DFT results

diamond-cubic germanium
functional: DFT-PBEsol
cell parameter a: 5.687 angstrom
density: 5.246 g/cc
average nearest-neighbor distance ⟨dNN⟩: 2.462 angstrom
experimental value: a = 5.65 Å (single crystal, 300 K), density = 5.36 g/cm³ (diamond cubic)